Q: What does r2SCAN meta-GGA give for Cl on O's site in amorphous InGaZnO4 of low density (5.24 g/cm³) (charge -1, as a chloride ion, with two electrons trapped near it, with Cl bonded to Zn at 2.48 Å, In at 2.56 Å, Zn at 2.71 Å) (remark: a learned potential made the glass; in a larger cell the conduction band may take its electrons)?
A: The highest harmonic frequency from a partial Hessian of the defect atoms only is 237 cm-1 and the Bader charge q$_{Bader}$ of that Cl is -0.69 e.